First-principles data

- tetragonal AgTi4 (I4/mmm), applied [100]–[001] shear of +4.5%: r2SCAN mean distance to the nearest neighbour 2.812 Å, shortest distance from Ti to its first shell of neighbours 2.799 Å, longest distance from Ti to its first shell of neighbours 2.997 Å
- tetragonal CaTiCu2Ge (I-4m2), fixed CaTiIr2Ge cell: r2SCAN mean distance to the nearest neighbour 2.638 Å, mean distance from the Cu site to its 5 nearest neighbours 2.549 Å
- CaScZn4 (Pmmm), +2% biaxial strain in the (001) plane, other dimensions held: r2SCAN mean distance to the nearest neighbour 2.696 Å, shortest distance from Ca to its first shell of neighbours 3.124 Å, longest distance from Ca to its first shell of neighbours 3.405 Å
- trigonal CsGaCdBr6 (P312), fixed CsScCdBr6 cell: HSE06 mean distance to the nearest neighbour 2.722 Å, mean distance from the Ga site to its 6 nearest neighbours 2.568 Å
- rhombohedral In2Au3As5 (R3m), fixed In2Au3Sb5 cell: PBEsol mean distance to the nearest neighbour 2.648 Å, mean distance from the As site to its 4 nearest neighbours 2.715 Å
- hexagonal BaNiO3 (P6_3mc), ε_biax = +2% in the (0001) plane, all other strains zero: PBEsol mean distance to the nearest neighbour 2.058 Å, shortest distance from O to its first shell of neighbours 1.869 Å, longest distance from O to its first shell of neighbours 1.874 Å
- tetragonal Ag2GeMoN4 (I-4), fixed Na2GeMoN4 cell: HSE06 mean distance to the nearest neighbour 2.001 Å, mean distance from the Ag site to its 4 nearest neighbours 2.466 Å
- monoclinic BaAs2 (P2_1/m), fixed CaAs2 cell: PBEsol mean distance to the nearest neighbour 2.646 Å, mean distance from the Ba site to its 9 nearest neighbours 3.092 Å
- trigonal YScAu2Ga2 (P-3m1), fixed YScCu2Ga2 cell: r2SCAN mean distance to the nearest neighbour 2.632 Å, mean distance from the Au site to its 3 nearest neighbours 2.459 Å
- orthorhombic Ti4N4At3Br (Fmm2), fixed Hf4N4At3Br cell: r2SCAN+D3(BJ) mean distance to the nearest neighbour 2.339 Å, mean distance from the Ti site to its 4 nearest neighbours 2.067 Å
- Pt2Se3Te (P3m1), +2% uniaxial strain along [1-100], other dimensions held: r2SCAN+D3(BJ) mean distance to the nearest neighbour 2.564 Å, shortest distance from Se to its first shell of neighbours 2.539 Å, longest distance from Se to its first shell of neighbours 2.583 Å
- AlB2-type NbB2 (P6/mmm), applied [11-20]–[0001] shear of +1.2%: r2SCAN mean distance to the nearest neighbour 2.004 Å, shortest distance from Nb to its first shell of neighbours 2.430 Å, longest distance from Nb to its first shell of neighbours 2.456 Å
- Ag2InBiCl6 (R3), on the lattice of Na2InBiCl6: r2SCAN mean distance to the nearest neighbour 2.741 Å, mean distance from the Ag site to its 6 nearest neighbours 2.810 Å
- cubic Pt3Rh (Pm-3m), fixed Mn3Rh cell: r2SCAN mean distance to the nearest neighbour 2.521 Å, mean distance from the Pt site to its 12 nearest neighbours 2.521 Å
- tetragonal AgAlTe2 (P-4m2), fixed AgGaTe2 cell: r2SCAN mean distance to the nearest neighbour 2.685 Å, mean distance from the Al site to its 4 nearest neighbours 2.656 Å
- monoclinic SrC2N2Se2 (C2/c), fixed CaC2N2Se2 cell: r2SCAN mean distance to the nearest neighbour 1.548 Å, mean distance from the Sr site to its 4 nearest neighbours 2.615 Å
- tetragonal LaAuInGe2 (I-4m2), fixed LaAuAgGe2 cell: r2SCAN mean distance to the nearest neighbour 2.683 Å, mean distance from the In site to its 4 nearest neighbours 2.666 Å
- tetragonal YPdAl5 (P4/mmm), fixed YNiAl5 cell: r2SCAN mean distance to the nearest neighbour 2.628 Å, mean distance from the Pd site to its 8 nearest neighbours 2.511 Å
- LiFeF6 (P312), on the lattice of LiRuF6: HSE06 mean distance to the nearest neighbour 1.800 Å, mean distance from the Fe site to its 6 nearest neighbours 1.745 Å
- tetragonal CsNaMg2As2 (P4mm), fixed CsNaMg2P2 cell: r2SCAN mean distance to the nearest neighbour 2.893 Å, mean distance from the As site to its 4 nearest neighbours 2.668 Å
- monoclinic SbS2 (C2/m), ε_biax = +1% in the (001) plane, all other strains zero: r2SCAN+D3(BJ) mean distance to the nearest neighbour 2.318 Å, longest distance from S to its first shell of neighbours 2.733 Å
- In2Ga (C2/m), on the lattice of In2Sn: PBEsol mean distance to the nearest neighbour 3.166 Å, mean distance from the Ga site to its 12 nearest neighbours 3.290 Å
- orthorhombic Sc2TiN3 (Immm), fixed Sc2ZrN3 cell: r2SCAN mean distance to the nearest neighbour 2.233 Å, mean distance from the Ti site to its 6 nearest neighbours 2.224 Å
- orthorhombic Al4NAs3 (Amm2), ε_biax = +1.5% in the (001) plane, all other strains zero: r2SCAN mean distance to the nearest neighbour 2.207 Å, shortest distance from N to its first shell of neighbours 1.984 Å, longest distance from N to its first shell of neighbours 2.217 Å
- cubic AuAl (P2_13), fixed PtAl cell: r2SCAN mean distance to the nearest neighbour 2.538 Å, mean distance from the Au site to its 7 nearest neighbours 2.609 Å
- tetragonal Hf3ScTi4As4 (I4mm), fixed Hf3ScTi4P4 cell: r2SCAN mean distance to the nearest neighbour 2.632 Å, mean distance from the As site to its 9 nearest neighbours 2.662 Å
- Cd5ZnSeS3Te2 (Cm), -3% biaxial strain in the (010) plane, other dimensions held: HSE06 mean distance to the nearest neighbour 2.499 Å, shortest distance from Cd to its first shell of neighbours 2.496 Å, longest distance from Cd to its first shell of neighbours 2.780 Å
- cubic Co8N (Fm-3m), applied [001]–[110] shear of +4.5%: r2SCAN mean distance to the nearest neighbour 2.014 Å, shortest distance from Co to its first shell of neighbours 1.878 Å, longest distance from Co to its first shell of neighbours 2.591 Å
- trigonal Se (P3_121), applied [11-20]–[0001] shear of +1.5%: rev-vdW-DF2 (remark: doubtful) mean distance to the nearest neighbour 2.458 Å, shortest distance from Se to its first shell of neighbours 2.458 Å, longest distance from Se to its first shell of neighbours 2.459 Å
- orthorhombic LaAuAl (Imm2), fixed LaZnAl cell: r2SCAN mean distance to the nearest neighbour 2.813 Å, mean distance from the Au site to its 4 nearest neighbours 2.782 Å
- HgO (Pm-3n), on the lattice of CdO: r2SCAN mean distance to the nearest neighbour 2.198 Å, mean distance from the Hg site to its 4 nearest neighbours 2.198 Å
- triclinic CuSnF6 (P-1), -4.5% strain along the [010] axis, no transverse cell relaxation: HSE06 mean distance to the nearest neighbour 1.933 Å, shortest distance from Cu to its first shell of neighbours 1.909 Å, longest distance from Cu to its first shell of neighbours 1.969 Å